| Compound | Symmetry | Method | Direct absorption edge (α = 1 μm⁻¹) [eV] | Calculated absorption threshold measured from the band-gap energy [eV] | Direct absorption edge (α = 10 μm⁻¹) [eV] | Absorption coefficient at 589 nm from direct transitions [per μm] | Ideal solar conversion efficiency of a 0.5 micron thick PV cell without phonon-assisted absorption [%] |
|---|---|---|---|---|---|---|---|
| BaVF7 | P21/m | r²SCAN shifted to the HSE06 gap | 4.42 | 0.12 | 5.10 | 0.00 | 0.0 |
| C2H4ONF | P-1 | r²SCAN+rVV10 shifted to the HSE06 gap | 6.57 | 0.14 | 6.98 | 0.00 | 0.0 |
| NaCa2TcN4 | Pmn21 | r²SCAN shifted to the HSE06 gap | 3.29 | 0.08 | 3.38 | 0.00 | 2.3 |
| MnC4N6 | Pnnm | r²SCAN shifted to the HSE06 gap | 5.00 | 0.09 | 5.44 | 0.00 | 0.0 |
| KMnCrCl5 | C2/c | r²SCAN+U+rVV10 shifted to the HSE06 gap | 4.37 | 1.28 | 5.32 | 0.00 | 0.9 |
| Cs3Li2Br5 | Imm2 | r²SCAN+rVV10 shifted to the HSE06 gap | 5.83 | 0.22 | 6.43 | 0.00 | 0.0 |
| MgO | P63/mmc | r²SCAN shifted to the HSE06 gap | 6.06 | 0.04 | 6.99 | 0.00 | 0.0 |
| CsAtCl6 | R-3m | r²SCAN+rVV10 shifted to the HSE06 gap | 3.50 | 0.04 | 3.55 | 0.00 | 1.2 |
| HgReO4Cl | C2/m | r²SCAN+rVV10 shifted to the HSE06 gap | 4.40 | 0.14 | 4.87 | 0.00 | 0.0 |
| RhGeSbO6 | P-31c | r²SCAN shifted to the HSE06 gap | 2.95 | 0.14 | 3.66 | 0.00 | 4.9 |
| Zn2GaV3O8 | R-3 | r²SCAN+U shifted to the HSE06 gap | 3.11 | 0.02 | 3.11 | 0.00 | 3.3 |
| C12H6O4S2 | P21/c | r²SCAN+rVV10 shifted to the HSE06 gap | 3.14 | 0.10 | 3.21 | 0.00 | 3.0 |